Calculated properties

WC run on Be2ZnCu3 (P-3m1) (remark: doubtful: it includes the strain energy of another functional's geometry) finished: ΔH_mix relative to BeCu (Pm-3m) and ZnCu (Pm-3m) = 32.71 meV atom⁻¹